First-principles data

We ran r2SCAN+rVV10 on lanthanum and scandium co-doped monoclinic Hf0.5Zr0.5O2 (P21/c) on 6.25% and 6.25% of cation sites respectively, with 3.12% of O sites vacant for charge compensation (cell and ions relaxed to zero stress, single Hf14Zr14La2Sc2O62 SQS cell) and found that its average Bader charge per La atom is 2.15 e, its average Bader charge per Hf atom is 2.71 e, its average Bader charge per Zr atom is 2.68 e, its average Bader charge per Sc atom is 2.11 e and its average Bader charge per O atom is -1.35 e. When La,Ce-codoped polar orthorhombic (Pca2_1) HfO2 with La on 6.25% and Ce on 3.12% of the cation sites and compensating vacancies on 1.56% of the O sites (cell and ions relaxed to zero stress, single Hf29La2CeO63 SQS cell) is calculated with r2SCAN+rVV10, the average Bader charge per La atom is 2.13 e, the average Bader charge per Hf atom is 2.73 e, the average Bader charge per Ce atom is 2.42 e and the average Bader charge per O atom is -1.36 e. We ran r2SCAN+rVV10 on the nonpolar orthorhombic Pbcn polymorph of HfO2 in which La occupies 3.12% and Gd occupies 3.12% of the metal sites while vacancies on 1.56% of the O sites maintain electroneutrality (cell and ions relaxed to zero stress, single Hf30LaGdO63 SQS cell) and found that its average Bader charge per La atom is 2.14 e, its average Bader charge per Hf atom is 2.73 e, its average Bader charge per Gd atom is 2.23 e and its average Bader charge per O atom is -1.37 e. When Pca2₁ HfO2 with La on 6.25% and Ta on 6.25% of the cation sites ((001) film, -2% biaxial strain, one Hf28La2Ta2O64 SQS) is calculated with r2SCAN+rVV10, the average Bader charge per La atom is 2.14 e, the average Bader charge per Hf atom is 2.72 e, the average Bader charge per Ta atom is 3.04 e and the average Bader charge per O atom is -1.35 e.